We ran r2SCAN on Si₃CO₈ (C2) and found that its electron effective mass is 0.52 m_e. When yttrium indium nitride (Y₄InN₅) (Immm) is calculated with LDA, the electron effective mass is 0.25 m_e. We ran r2SCAN on alpha-CdSO4 (Pmn21) and found that its electron effective mass is 0.43 m_e. We ran PW91 on Ga2PAs (P-4m2) (+0.5% biaxial strain in the (100) plane) and found that its electron effective mass is 0.04 m_e. When ordered Zr₀.₇₅Hf₀.₂₅O₂ (Pmm2) (+3% uniaxial strain parallel to [001]) is calculated with PBEsol, the electron effective mass is 0.86 m_e. We ran r2SCAN on lithium chloride (P6₃mc) and found that its electron effective mass is 0.53 m_e. When indium gallium sulfide (InGaS₃) (R32) (+1.6% biaxial strain parallel to (0001)) is calculated with PBEsol (remark: doubtful: the gap is so narrow that the bands may be inverted), the electron effective mass is 0.06 m_e. We ran LDA on HfSSe (P3m1) (+3% biaxial strain parallel to (0001)) and found that its electron effective mass is 0.58 m_e. When PbCd₄S₄Se (I-4m2) (+1.5% biaxial strain parallel to (100)) is calculated with LDA, the electron effective mass is 0.19 m_e. When ordered Sn₀.₅Ge₂.₅N₄ (R-3m) (-1% uniaxial strain parallel to [1-100]) is calculated with PBEsol, the electron effective mass is 0.15 m_e. When Na₂YTe₂F (Cmmm) is calculated with PBEsol, the electron effective mass is 0.32 m_e. We ran r2SCAN on Sc2In2Al3N7 (R3m) (-1% biaxial strain in the (0001) plane) and found that its electron effective mass is 0.58 m_e.